First-principles data

With r2SCAN+rVV10//rev-vdW-DF2, we obtain for HI adsorbed on the Ru(0001) surface with 1.9 preadsorbed EtCp ligands per nm² (1.59 nm² cell) (remark: the same calculation in rev-vdW-DF2 missed its lab check on clean surfaces; an adsorbed state may be short-lived; the clean surface's cell may differ in width) a change in adsorption energy from the clean surface (positive if weaker) of 0.09 eV.
Calculations on atomic H adsorbed on Mo(110) precovered with 2.3 (EtCp) per nm² (1.75 nm² cell) with rev-vdW-DF2 (remark: this method missed its lab check on clean surfaces; the clean surface's cell may differ in width) yield a change in adsorption energy from the clean surface (positive if weaker) of 0.00 eV.
With optB88-vdW//rev-vdW-DF2, we obtain for SiH2I2 adsorbed on the Si-terminated NbSi2(10-12) surface precovered with 13.7 Si atoms/nm² (1.53 nm² cell) (remark: the same calculation in rev-vdW-DF2 missed its lab check on clean surfaces; an adsorbate has partly split; an adsorbed state may be short-lived; it may split as it lands; the layer has a lower arrangement that the search missed; it binds differently on the clean surface) a change in adsorption energy from the clean surface (positive if weaker) of 0.73 eV.
Calculations on Al(N(CH3)2)3 adsorbed on Al/Ni-terminated NiAl(110) precovered with 4.3 N(CH3)2 per nm² (1.64 nm² cell) with rev-vdW-DF2 (remark: this method missed its lab check on clean surfaces; the search may have missed a lower arrangement of the layer; it binds differently on the clean surface) yield a change in adsorption energy from the clean surface (positive if weaker) of 1.93 eV.